Relaxed structures from a DFT study of Mg on Si's site at the Si core of the basal 30° Shockley partial in SiC (P63mc)

They can include metastable forms and reference structures, such as a clean host or a free molecule. Learned potentials proposed many of the starting structures, and made any amorphous part.

The defect in the dipole's cell (C448MgSi447), relaxed in r2SCAN:
896
Lattice="19.1785 -20.1684 -0.681 18.2296 20.1684 0.7312 0 0 12.3107" pbc="T T T"
C 20.708 -0.31 0.025
Si 17.144 0.312 0.041
Si 20.817 -2.199 0.146
C 15.394 -0.33 0.094
Si 11.867 0.265 0.05
C 17.275 -17.956 0.178
Si 20.837 -17.332 0.187
C 20.889 -15.442 0.243
C 20.895 -5.354 0.247
Si 19.104 -4.729 0.235
C 19.051 -2.833 0.166
C 24.449 -2.791 0.206
Si 15.49 -2.218 0.199
Si 26.242 -2.156 0.249
C 15.556 -15.432 0.275
Si 19.115 -14.808 0.252
C 19.142 -12.913 0.286
C 24.502 -12.928 0.312
Si 15.587 -12.286 0.321
Si 20.926 -12.29 0.288
C 15.593 -10.402 0.324
C 20.932 -10.399 0.302
Si 17.369 -9.771 0.301
Si 22.713 -9.765 0.323
C 17.361 -7.879 0.286
C 22.704 -7.866 0.318
Si 15.582 -7.26 0.3
Si 20.917 -7.245 0.286
C 15.561 -5.375 0.275
Si 13.781 -4.755 0.314
Si 24.476 -4.696 0.289
C 13.74 -2.862 0.279
Si 10.249 -2.318 0.338
C 13.808 -12.9 0.36
C 10.257 -10.388 0.428
C 26.288 -10.406 0.383
Si 12.037 -9.772 0.375
Si 28.07 -9.771 0.449
C 12.033 -7.891 0.357
Si 10.252 -7.284 0.418
Si 26.284 -7.216 0.393
C 10.248 -5.413 0.423
C 26.28 -5.305 0.364
C 28.066 -7.859 0.473
Si 8.478 -4.784 0.496
Si 29.892 -4.705 0.532
C 8.486 -2.906 0.535
C 31.671 -5.353 0.586
C 29.937 -2.812 0.576
Si 4.998 -2.222 0.647
Si 8.667 0.248 0.591
C 3.219 -2.844 0.66
Si 31.75 -2.187 0.666
C 5.074 -0.328 0.745
C 31.897 -0.29 0.781
Si 3.326 0.312 0.771
Si 35.428 0.322 0.82
Si 30.161 0.363 0.882
C 3.426 2.202 0.868
Si 7.051 2.787 0.936
Si 33.747 2.849 0.945
C 8.848 2.114 0.989
C 30.219 2.254 1.004
C 7.09 4.684 0.994
Si 5.304 5.337 0.961
Si 7.112 7.859 1.039
C 28.494 4.822 1.149
Si 10.698 5.296 1.122
Si 32.022 5.38 1.061
C 10.69 7.211 1.123
Si 28.487 2.951 1.187
C 26.71 7.299 1.237
Si 12.472 7.852 1.206
Si 28.488 7.907 1.173
C 12.464 9.753 1.214
Si 24.926 10.4 1.23
C 24.928 12.282 1.224
Si 12.472 12.921 1.243
C 24.993 2.257 1.345
C 12.498 4.684 1.26
C 23.179 4.755 1.334
Si 16.077 5.35 1.332
Si 26.713 5.419 1.256
C 16.052 7.246 1.285
C 21.382 7.266 1.314
Si 17.828 7.876 1.307
Si 23.152 7.9 1.29
C 17.817 9.766 1.293
C 23.148 9.779 1.267
Si 14.248 10.389 1.26
Si 19.596 10.4 1.294
C 14.252 12.29 1.278
C 19.602 12.293 1.299
Si 17.827 12.915 1.305
Si 23.158 12.909 1.27
C 17.851 14.805 1.334
C 23.173 14.792 1.299
Si 16.08 15.438 1.33
Si 21.409 15.431 1.334
C 14.34 2.19 1.428
C 19.705 2.216 1.441
Si 12.524 2.786 1.357
Si 17.917 2.837 1.436
Si 23.222 2.866 1.394
C 17.865 4.726 1.365
Si 21.403 5.374 1.351
C 16.132 17.334 1.387
Si 17.923 17.964 1.407
C 23.346 -0.294 1.541
Si 19.804 0.32 1.549
Si 25.094 0.362 1.545
C 18.007 19.859 1.484
C 18.057 -0.322 1.584
Si 14.451 0.299 1.607
C 19.934 -17.959 1.711
Si 18.17 -17.328 1.727
C 16.392 -2.846 1.737
C 21.727 -2.824 1.704
Si 18.148 -2.21 1.693
Si 23.5 -2.182 1.712
C 12.662 -0.351 1.698
C 18.218 -15.438 1.785
Si 16.449 -14.803 1.815
Si 21.794 -14.815 1.792
C 16.472 -12.911 1.85
C 21.819 -12.917 1.825
Si 18.253 -12.289 1.83
Si 23.607 -12.295 1.848
C 18.26 -10.401 1.838
Si 20.039 -9.768 1.838
C 14.694 -7.879 1.848
C 20.03 -7.873 1.826
Si 18.247 -7.253 1.818
C 18.224 -5.365 1.785
C 23.576 -5.346 1.82
Si 16.44 -4.739 1.796
Si 21.78 -4.72 1.781
C 27.198 -2.733 1.844
Si 12.827 -2.234 1.81
Si 12.924 -12.272 1.91
C 12.928 -10.395 1.905
C 23.609 -10.399 1.868
Si 14.703 -9.769 1.866
Si 25.393 -9.763 1.913
C 25.386 -7.853 1.92
Si 12.913 -7.265 1.884
Si 23.595 -7.237 1.861
C 12.893 -5.378 1.869
Si 11.113 -4.757 1.945
Si 27.185 -4.659 1.915
Si 9.364 -9.773 1.976
C 9.361 -7.897 1.963
Si 7.588 -7.275 2.023
Si 28.964 -7.226 2.03
C 7.597 -5.4 2.045
C 28.972 -5.322 2.044
C 11.066 -2.831 1.952
Si 5.837 -4.75 2.104
Si 32.577 -4.721 2.148
Si 7.665 -2.259 2.116
Si 29.058 -2.147 2.117
C 5.875 -2.856 2.161
C 32.627 -2.822 2.207
Si 2.348 -2.209 2.21
C 7.827 -0.367 2.195
Si 34.429 -2.201 2.251
C 2.421 -0.314 2.287
C 29.364 -0.339 2.33
C 34.524 -0.305 2.344
Si 0.669 0.319 2.306
Si 6.026 0.287 2.274
Si 32.768 0.331 2.367
C 6.126 2.174 2.442
Si 4.345 2.819 2.425
C 32.852 2.222 2.477
Si 31.101 2.87 2.548
C 4.395 4.712 2.483
Si 9.781 2.727 2.62
C 9.792 4.645 2.625
C 31.129 4.757 2.605
Si 8.001 5.308 2.558
C 8.008 7.22 2.583
C 27.604 2.491 2.704
Si 29.369 5.421 2.689
C 29.377 7.299 2.701
Si 9.793 7.848 2.652
C 9.787 9.753 2.678
Si 11.569 10.391 2.743
Si 25.86 2.936 2.844
C 25.807 4.816 2.813
Si 13.396 5.329 2.801
C 13.375 7.231 2.761
C 24.036 7.293 2.828
Si 15.154 7.866 2.812
Si 25.815 7.906 2.782
C 15.143 9.759 2.806
C 20.485 9.772 2.832
C 25.814 9.78 2.761
Si 16.925 10.395 2.829
Si 22.261 10.404 2.812
C 11.568 12.299 2.767
C 16.931 12.292 2.84
C 22.267 12.292 2.811
Si 15.151 12.916 2.826
Si 20.494 12.915 2.838
C 11.607 2.136 2.899
C 22.35 2.228 2.949
C 15.191 4.714 2.872
C 20.525 4.737 2.903
Si 18.745 5.361 2.897
Si 24.046 5.409 2.857
C 18.72 7.256 2.854
Si 20.492 7.886 2.851
C 15.176 14.809 2.854
C 20.516 14.802 2.867
Si 18.748 15.436 2.882
C 18.795 17.33 2.937
Mg 27.641 0.485 2.972
C 17.037 2.206 2.985
Si 15.239 2.824 2.956
Si 20.574 2.847 2.967
C 15.403 -0.334 3.138
C 20.692 -0.315 3.106
C 25.836 -0.343 3.085
Si 17.149 0.31 3.098
Si 22.439 0.331 3.07
C 19.045 -2.836 3.247
Si 20.809 -2.203 3.224
C 17.273 -17.956 3.255
Si 20.838 -17.333 3.263
C 20.89 -15.442 3.32
Si 19.116 -14.808 3.329
C 15.562 -5.375 3.349
C 20.893 -5.357 3.326
Si 19.102 -4.73 3.313
C 13.741 -2.866 3.336
C 24.409 -2.835 3.283
Si 15.49 -2.222 3.263
Si 26.179 -2.135 3.302
Si 11.792 0.255 3.299
C 15.555 -15.432 3.352
C 13.808 -12.899 3.438
C 19.142 -12.913 3.364
C 24.5 -12.925 3.389
Si 15.586 -12.285 3.397
Si 20.926 -12.29 3.365
C 15.593 -10.401 3.398
C 20.931 -10.4 3.379
Si 17.37 -9.771 3.378
Si 22.713 -9.766 3.401
C 12.033 -7.89 3.434
C 17.362 -7.879 3.362
C 22.704 -7.867 3.397
Si 15.583 -7.26 3.377
Si 20.917 -7.247 3.365
C 26.273 -5.31 3.44
Si 13.782 -4.757 3.387
Si 24.46 -4.713 3.365
C 10.257 -10.386 3.506
C 26.287 -10.406 3.461
Si 12.037 -9.772 3.451
Si 28.07 -9.771 3.526
Si 10.252 -7.285 3.487
Si 26.282 -7.217 3.47
C 10.247 -5.415 3.493
C 28.065 -7.859 3.551
Si 8.476 -4.79 3.585
Si 29.887 -4.701 3.617
C 8.474 -2.917 3.646
Si 10.229 -2.316 3.599
C 31.669 -5.35 3.665
C 3.22 -2.844 3.732
C 29.928 -2.808 3.678
Si 4.999 -2.221 3.716
Si 31.741 -2.189 3.753
C 5.084 -0.327 3.789
Si 3.33 0.312 3.828
Si 8.594 0.262 3.841
C 31.877 -0.294 3.906
Si 35.425 0.322 3.898
Si 30.132 0.351 3.921
C 3.429 2.202 3.942
Si 7.037 2.802 4.021
Si 33.744 2.849 4.022
Si 5.3 5.342 4.039
C 8.813 2.138 4.085
C 30.206 2.247 4.083
C 7.083 4.694 4.073
Si 32.02 5.38 4.138
Si 7.111 7.858 4.117
C 10.218 -0.507 4.161
Si 28.471 2.968 4.205
Si 10.7 5.296 4.197
C 10.691 7.211 4.199
C 12.503 4.688 4.332
C 28.494 4.837 4.259
Si 26.71 5.425 4.325
C 26.709 7.304 4.316
Si 12.473 7.852 4.283
Si 28.488 7.909 4.252
C 12.464 9.753 4.292
C 23.148 9.78 4.347
Si 14.248 10.39 4.338
Si 24.926 10.402 4.307
C 24.928 12.283 4.301
Si 12.47 12.923 4.32
Si 23.158 12.91 4.346
C 24.983 2.254 4.41
Si 12.538 2.796 4.429
C 17.863 4.725 4.444
C 23.176 4.757 4.411
Si 16.076 5.348 4.41
Si 21.401 5.375 4.43
C 16.051 7.245 4.363
C 21.381 7.267 4.393
Si 17.827 7.876 4.385
Si 23.151 7.901 4.368
C 17.817 9.766 4.371
Si 19.596 10.4 4.372
C 14.252 12.291 4.355
C 19.602 12.293 4.377
Si 17.826 12.915 4.384
C 17.851 14.805 4.412
C 23.173 14.793 4.372
Si 16.079 15.439 4.407
Si 21.409 15.432 4.409
Si 25.035 0.343 4.547
C 14.358 2.191 4.501
C 19.702 2.215 4.522
Si 17.914 2.835 4.516
Si 23.219 2.867 4.465
C 16.131 17.334 4.463
Si 17.922 17.964 4.485
C 23.299 -0.301 4.643
Si 19.793 0.318 4.631
C 18.004 19.859 4.563
C 18.038 -0.321 4.667
Si 14.537 0.298 4.669
C 19.936 -17.96 4.788
Si 18.171 -17.328 4.804
C 16.38 -2.843 4.817
C 21.715 -2.83 4.786
Si 18.14 -2.21 4.773
Si 23.483 -2.187 4.779
C 12.848 -0.366 4.755
C 18.218 -15.439 4.862
Si 16.449 -14.803 4.892
Si 21.791 -14.811 4.87
C 16.472 -12.91 4.927
C 21.818 -12.914 4.903
Si 18.253 -12.289 4.908
Si 23.606 -12.295 4.927
C 18.259 -10.401 4.916
C 23.609 -10.399 4.947
Si 14.708 -9.774 4.943
Si 20.038 -9.769 4.916
C 14.706 -7.891 4.926
C 20.028 -7.873 4.905
Si 18.245 -7.253 4.897
Si 23.593 -7.239 4.943
C 12.927 -5.417 4.947
C 18.22 -5.365 4.863
C 23.572 -5.35 4.906
Si 16.435 -4.737 4.875
Si 21.776 -4.723 4.861
C 27.178 -2.74 4.908
Si 12.873 -2.261 4.885
Si 12.927 -12.267 4.989
C 12.93 -10.391 4.983
Si 25.393 -9.763 4.992
C 9.364 -7.889 5.041
C 25.386 -7.853 4.999
Si 12.93 -7.285 4.962
Si 11.153 -4.837 5.019
Si 27.178 -4.663 4.985
C 11.167 -3.008 5.022
Si 9.365 -9.769 5.054
Si 7.587 -7.277 5.102
Si 28.962 -7.228 5.107
C 7.589 -5.404 5.125
C 28.967 -5.324 5.122
Si 5.828 -4.756 5.182
Si 32.58 -4.723 5.224
C 5.843 -2.869 5.24
Si 7.602 -2.251 5.198
Si 29.006 -2.155 5.196
C 32.635 -2.827 5.284
Si 2.355 -2.209 5.287
Si 34.433 -2.2 5.328
C 7.615 -0.358 5.294
C 2.44 -0.313 5.363
C 29.134 -0.254 5.441
C 34.531 -0.305 5.423
Si 0.677 0.318 5.382
Si 5.929 0.303 5.365
Si 32.781 0.335 5.446
C 6.102 2.188 5.522
Si 4.335 2.831 5.505
C 32.851 2.224 5.555
Si 31.098 2.868 5.616
C 4.389 4.72 5.561
Si 8.003 5.309 5.634
Si 9.8 2.74 5.687
C 9.797 4.652 5.702
C 31.13 4.757 5.683
C 8.008 7.221 5.661
Si 9.793 7.848 5.729
C 27.588 2.38 5.772
Si 29.378 5.438 5.767
C 13.374 7.229 5.839
C 29.382 7.31 5.783
C 9.787 9.753 5.755
C 25.815 9.783 5.839
Si 11.569 10.392 5.821
C 11.567 12.3 5.845
C 10.244 -0.515 5.901
Si 25.829 2.928 5.906
C 25.82 4.8 5.886
Si 13.393 5.325 5.883
Si 24.05 5.403 5.931
C 18.72 7.256 5.932
C 24.041 7.287 5.904
Si 15.153 7.865 5.89
Si 20.493 7.886 5.929
Si 25.817 7.908 5.859
C 15.143 9.759 5.883
C 20.485 9.772 5.91
Si 16.925 10.394 5.907
Si 22.262 10.405 5.89
C 16.931 12.291 5.917
C 22.268 12.293 5.89
Si 15.151 12.915 5.903
Si 20.495 12.916 5.916
C 15.177 14.807 5.931
C 20.517 14.803 5.944
C 11.638 2.154 5.959
C 22.353 2.23 6.03
Si 15.236 2.823 6.037
Si 20.575 2.848 6.045
C 15.189 4.713 5.953
C 20.526 4.737 5.981
Si 18.745 5.361 5.975
Si 18.749 15.437 5.959
C 18.798 17.332 6.014
C 25.928 -0.286 6.091
Si 27.571 0.56 6.138
C 17.035 2.206 6.068
C 20.687 -0.314 6.195
Si 11.868 0.265 6.205
Si 17.145 0.311 6.199
Si 22.429 0.333 6.152
C 17.274 -17.955 6.332
Si 20.837 -17.332 6.342
C 19.044 -2.836 6.325
Si 20.807 -2.202 6.304
C 15.395 -0.33 6.25
C 15.556 -15.431 6.43
C 20.889 -15.442 6.398
Si 19.116 -14.808 6.407
C 19.142 -12.913 6.441
Si 20.926 -12.29 6.444
C 17.362 -7.878 6.442
Si 20.916 -7.247 6.444
C 15.561 -5.374 6.431
C 20.891 -5.357 6.407
Si 19.101 -4.73 6.392
Si 24.466 -4.703 6.441
C 13.741 -2.862 6.435
C 24.421 -2.806 6.356
Si 15.49 -2.219 6.355
Si 26.197 -2.142 6.367
C 13.808 -12.9 6.516
C 24.502 -12.928 6.467
Si 15.587 -12.285 6.476
C 15.593 -10.401 6.479
C 20.931 -10.4 6.458
C 26.287 -10.406 6.539
Si 12.037 -9.771 6.531
Si 17.37 -9.771 6.457
Si 22.713 -9.766 6.48
C 12.033 -7.89 6.513
C 22.703 -7.867 6.478
Si 15.582 -7.259 6.456
Si 26.282 -7.216 6.548
C 26.275 -5.305 6.519
Si 13.781 -4.755 6.47
Si 10.249 -2.318 6.494
C 10.257 -10.386 6.585
Si 28.07 -9.771 6.604
C 28.064 -7.858 6.629
Si 10.252 -7.284 6.574
C 10.249 -5.412 6.578
C 31.669 -5.349 6.741
Si 8.478 -4.784 6.651
Si 29.89 -4.699 6.685
C 8.486 -2.906 6.69
C 29.933 -2.796 6.737
Si 8.667 0.248 6.747
C 3.219 -2.845 6.816
Si 4.998 -2.222 6.802
Si 31.75 -2.191 6.822
C 5.074 -0.328 6.9
Si 3.327 0.312 6.926
C 31.876 -0.294 6.959
Si 35.427 0.322 6.974
Si 30.139 0.354 7.014
C 3.427 2.202 7.023
C 8.848 2.114 7.144
Si 7.051 2.787 7.091
Si 33.745 2.849 7.098
C 7.09 4.684 7.149
Si 5.304 5.337 7.116
C 30.204 2.248 7.159
Si 32.022 5.379 7.214
Si 7.112 7.859 7.195
Si 28.483 2.979 7.286
C 28.493 4.832 7.319
Si 10.698 5.296 7.278
C 10.69 7.211 7.278
Si 28.489 7.91 7.331
C 12.498 4.684 7.416
Si 26.711 5.423 7.4
C 16.052 7.246 7.441
C 26.709 7.3 7.392
Si 12.472 7.852 7.361
Si 23.154 7.898 7.445
C 12.464 9.753 7.369
C 17.817 9.766 7.449
C 23.149 9.777 7.424
Si 14.248 10.39 7.415
Si 19.596 10.399 7.449
Si 24.926 10.401 7.386
C 14.251 12.291 7.433
C 24.928 12.282 7.38
Si 12.47 12.923 7.397
Si 23.158 12.909 7.426
C 24.999 2.254 7.492
Si 12.524 2.786 7.513
Si 23.222 2.866 7.544
C 17.865 4.726 7.522
C 23.183 4.754 7.489
Si 16.077 5.35 7.488
Si 21.404 5.373 7.507
C 21.384 7.265 7.47
Si 17.828 7.876 7.463
C 19.603 12.293 7.454
Si 17.827 12.915 7.461
C 17.852 14.805 7.489
C 23.173 14.792 7.455
Si 16.08 15.438 7.484
Si 21.409 15.431 7.489
C 16.133 17.334 7.541
Si 25.069 0.357 7.629
C 14.34 2.19 7.584
C 19.705 2.216 7.601
Si 17.917 2.837 7.594
Si 17.923 17.964 7.562
C 18.007 19.859 7.639
C 18.056 -0.322 7.748
C 23.342 -0.299 7.716
Si 19.802 0.321 7.715
Si 14.451 0.299 7.762
C 19.934 -17.959 7.865
Si 18.171 -17.327 7.881
C 18.218 -15.438 7.939
Si 21.794 -14.815 7.947
C 18.223 -5.365 7.943
Si 21.778 -4.72 7.939
C 16.391 -2.846 7.895
C 21.726 -2.824 7.864
Si 18.147 -2.21 7.853
Si 23.497 -2.185 7.861
C 12.662 -0.351 7.853
Si 16.451 -14.802 7.969
C 16.473 -12.91 8.005
C 21.819 -12.917 7.98
Si 18.254 -12.289 7.986
Si 23.607 -12.295 8.004
C 18.26 -10.401 7.994
C 23.609 -10.399 8.025
Si 14.703 -9.769 8.021
Si 20.039 -9.768 7.994
C 14.694 -7.879 8.004
C 20.029 -7.873 7.984
Si 12.913 -7.265 8.04
Si 18.247 -7.253 7.975
Si 23.595 -7.233 8.02
C 12.893 -5.378 8.025
C 23.578 -5.338 7.983
Si 16.439 -4.739 7.953
C 27.203 -2.721 7.982
Si 12.827 -2.234 7.966
Si 12.926 -12.272 8.066
C 12.928 -10.395 8.061
Si 9.364 -9.772 8.132
Si 25.393 -9.763 8.069
C 9.361 -7.897 8.118
C 25.386 -7.851 8.077
Si 11.113 -4.757 8.1
Si 27.187 -4.658 8.061
C 11.066 -2.831 8.108
Si 7.588 -7.275 8.178
Si 28.964 -7.227 8.183
C 7.597 -5.4 8.201
C 28.973 -5.319 8.197
Si 5.837 -4.75 8.259
Si 32.58 -4.723 8.302
C 5.875 -2.856 8.316
Si 7.665 -2.259 8.272
Si 29.051 -2.163 8.278
C 7.827 -0.367 8.35
C 32.632 -2.825 8.361
Si 2.348 -2.209 8.365
Si 34.434 -2.201 8.405
C 2.422 -0.314 8.441
Si 6.026 0.287 8.43
C 34.527 -0.305 8.498
Si 0.671 0.319 8.46
Si 32.772 0.332 8.523
Si 27.647 0.553 8.509
C 29.287 -0.291 8.567
C 6.126 2.174 8.597
C 32.852 2.222 8.63
Si 4.345 2.819 8.58
C 4.395 4.712 8.639
Si 31.103 2.869 8.697
Si 8.001 5.308 8.713
C 8.008 7.22 8.739
Si 9.781 2.727 8.775
C 9.792 4.645 8.78
C 31.13 4.755 8.76
Si 29.374 5.421 8.847
Si 9.793 7.848 8.807
C 9.787 9.754 8.833
C 27.629 2.372 8.863
C 13.375 7.231 8.916
C 29.378 7.297 8.861
Si 25.819 7.904 8.938
C 25.815 9.778 8.917
Si 11.569 10.391 8.898
C 11.568 12.3 8.922
Si 25.857 2.924 8.993
C 15.191 4.714 9.027
C 25.831 4.793 8.963
Si 13.395 5.329 8.957
Si 24.055 5.398 9.01
C 18.721 7.255 9.009
C 24.044 7.282 8.982
Si 15.154 7.866 8.967
Si 20.494 7.885 9.006
C 15.143 9.759 8.961
C 20.485 9.771 8.987
Si 16.925 10.394 8.984
Si 22.262 10.403 8.968
C 16.931 12.292 8.995
C 22.267 12.291 8.967
Si 15.152 12.915 8.981
Si 20.495 12.915 8.994
C 15.177 14.808 9.008
C 20.516 14.802 9.022
Si 18.749 15.436 9.037
C 11.607 2.136 9.055
C 17.036 2.206 9.141
C 22.361 2.23 9.108
Si 15.238 2.824 9.112
Si 20.577 2.847 9.124
C 20.529 4.736 9.059
Si 18.746 5.361 9.053
C 18.795 17.33 9.091
C 26.075 -0.243 9.199
Si 22.459 0.337 9.235
C 15.401 -0.334 9.295
C 20.71 -0.311 9.275
Si 17.146 0.311 9.257
C 17.275 -17.955 9.409
Si 20.838 -17.333 9.418
C 19.051 -2.833 9.405
C 24.45 -2.788 9.431
Si 15.49 -2.222 9.42
Si 20.817 -2.2 9.384
C 15.558 -15.43 9.506
C 20.89 -15.442 9.475
Si 19.116 -14.808 9.485
C 19.142 -12.913 9.519
C 24.5 -12.925 9.545
Si 20.927 -12.29 9.521
C 20.932 -10.399 9.535
Si 17.369 -9.771 9.534
C 17.361 -7.879 9.518
Si 15.582 -7.26 9.533
Si 20.917 -7.245 9.522
C 15.561 -5.375 9.506
C 20.895 -5.353 9.485
Si 13.782 -4.757 9.542
Si 19.103 -4.728 9.47
Si 24.477 -4.693 9.518
C 13.741 -2.866 9.492
Si 26.239 -2.127 9.454
Si 11.792 0.255 9.454
C 13.809 -12.9 9.592
Si 15.588 -12.285 9.552
C 15.593 -10.402 9.554
C 26.288 -10.406 9.617
Si 12.037 -9.772 9.607
Si 22.714 -9.765 9.558
C 12.033 -7.891 9.59
C 22.704 -7.863 9.555
Si 10.252 -7.285 9.642
Si 26.284 -7.215 9.624
C 10.247 -5.415 9.648
C 26.281 -5.302 9.593
C 10.256 -10.387 9.661
Si 28.07 -9.771 9.681
C 28.066 -7.858 9.705
Si 8.475 -4.79 9.74
C 31.672 -5.352 9.819
Si 29.893 -4.708 9.768
C 8.473 -2.917 9.801
C 29.94 -2.809 9.823
Si 10.228 -2.316 9.754
C 3.22 -2.844 9.887
Si 4.999 -2.221 9.872
Si 31.756 -2.191 9.908
C 5.084 -0.327 9.944
Si 3.331 0.312 9.983
Si 8.594 0.262 9.996
C 31.885 -0.295 10.053
Si 35.431 0.323 10.051
Si 30.15 0.359 10.096
C 3.429 2.202 10.097
C 8.812 2.138 10.241
C 30.224 2.242 10.245
Si 7.037 2.802 10.176
Si 33.747 2.851 10.175
C 7.083 4.694 10.228
Si 5.3 5.342 10.195
C 10.218 -0.507 10.317
Si 32.024 5.38 10.293
Si 7.111 7.859 10.272
Si 28.504 2.939 10.373
C 28.491 4.803 10.403
Si 10.7 5.296 10.352
C 10.691 7.211 10.355
Si 12.473 7.852 10.438
Si 28.489 7.909 10.408
C 12.464 9.753 10.447
C 12.503 4.688 10.487
Si 26.714 5.414 10.484
C 16.052 7.245 10.519
C 21.385 7.265 10.548
C 26.711 7.293 10.471
Si 17.827 7.876 10.54
Si 23.155 7.896 10.523
C 17.817 9.765 10.526
C 23.15 9.776 10.502
Si 14.248 10.389 10.493
Si 19.596 10.399 10.527
Si 24.926 10.4 10.463
C 14.253 12.29 10.511
C 19.602 12.293 10.532
C 24.928 12.282 10.456
Si 12.472 12.921 10.475
Si 17.827 12.915 10.539
Si 23.158 12.91 10.501
C 23.173 14.793 10.527
C 25.009 2.268 10.569
Si 12.537 2.796 10.584
Si 23.225 2.869 10.624
C 17.864 4.725 10.599
C 23.186 4.755 10.567
Si 16.076 5.348 10.565
Si 21.406 5.374 10.585
C 17.852 14.805 10.567
Si 16.081 15.438 10.562
Si 21.409 15.432 10.564
C 16.133 17.334 10.618
Si 17.924 17.964 10.639
Si 25.133 0.39 10.703
C 14.356 2.192 10.656
C 19.703 2.215 10.676
Si 17.915 2.836 10.671
C 18.009 19.859 10.716
C 18.041 -0.319 10.822
C 23.397 -0.29 10.792
Si 14.535 0.298 10.825
Si 19.797 0.321 10.789
C 19.937 -17.96 10.943
C 21.741 -2.817 10.94
Si 18.142 -2.208 10.929
Si 23.518 -2.18 10.941
C 12.846 -0.366 10.91
Si 18.172 -17.329 10.959
C 18.218 -15.439 11.017
Si 16.45 -14.803 11.048
Si 21.791 -14.811 11.026
C 18.22 -5.363 11.019
Si 16.435 -4.737 11.03
Si 21.785 -4.716 11.016
C 16.382 -2.842 10.972
Si 12.872 -2.261 11.04
C 16.472 -12.91 11.083
C 21.818 -12.914 11.058
Si 12.926 -12.271 11.143
Si 18.253 -12.289 11.063
Si 23.607 -12.295 11.082
C 12.929 -10.394 11.138
C 18.259 -10.401 11.072
C 23.61 -10.399 11.102
Si 14.708 -9.775 11.099
Si 20.038 -9.768 11.071
Si 25.393 -9.762 11.146
C 14.705 -7.892 11.081
C 20.028 -7.872 11.06
Si 12.93 -7.285 11.117
Si 18.245 -7.252 11.052
Si 23.597 -7.231 11.096
C 12.927 -5.418 11.102
C 23.584 -5.333 11.057
Si 27.186 -4.667 11.142
C 27.199 -2.734 11.067
Si 9.365 -9.769 11.21
C 9.364 -7.889 11.197
C 25.387 -7.85 11.154
Si 11.153 -4.837 11.175
C 11.166 -3.008 11.177
Si 7.587 -7.277 11.257
Si 28.964 -7.23 11.262
C 7.589 -5.405 11.281
C 28.972 -5.327 11.275
Si 5.828 -4.756 11.337
Si 29.032 -2.18 11.35
Si 32.582 -4.725 11.381
C 5.843 -2.869 11.396
C 32.638 -2.828 11.44
Si 7.601 -2.251 11.353
Si 2.355 -2.209 11.443
C 7.614 -0.358 11.45
Si 34.437 -2.201 11.483
C 2.44 -0.313 11.518
Si 0.678 0.318 11.538
Si 5.929 0.303 11.521
C 29.193 -0.28 11.582
C 34.543 -0.306 11.573
Si 32.797 0.336 11.594
C 6.102 2.188 11.677
C 32.86 2.226 11.707
Si 4.334 2.831 11.66
C 4.389 4.72 11.717
Si 9.8 2.74 11.843
Si 31.112 2.873 11.783
C 31.134 4.758 11.835
Si 8.003 5.309 11.79
C 8.008 7.221 11.816
C 27.611 2.335 11.943
C 9.797 4.652 11.857
Si 29.377 5.426 11.921
C 29.381 7.301 11.932
Si 9.793 7.848 11.885
C 9.787 9.753 11.91
Si 27.649 0.538 11.995
C 25.831 4.787 12.046
Si 13.393 5.326 12.038
C 13.374 7.229 11.995
Si 15.153 7.865 12.045
Si 25.82 7.905 12.016
C 15.143 9.758 12.039
C 25.816 9.78 11.994
Si 11.569 10.391 11.976
Si 22.262 10.404 12.044
C 11.569 12.298 12
C 22.268 12.293 12.044
C 10.243 -0.515 12.056
C 11.637 2.154 12.114
Si 25.835 2.919 12.094
C 15.189 4.713 12.108
C 20.528 4.736 12.135
Si 18.746 5.361 12.129
Si 24.054 5.397 12.092
C 18.721 7.256 12.086
C 24.045 7.282 12.061
Si 20.493 7.885 12.084
C 20.485 9.771 12.064
Si 16.925 10.394 12.062
C 16.931 12.291 12.073
Si 15.152 12.914 12.059
Si 20.495 12.916 12.071
C 15.178 14.807 12.086
C 20.517 14.803 12.1
Si 18.749 15.437 12.115
C 17.034 2.206 12.222
C 22.36 2.231 12.181
Si 15.235 2.823 12.192
Si 20.578 2.848 12.199
C 18.798 17.331 12.17
C 26.067 -0.261 12.333
Si 22.46 0.337 12.304
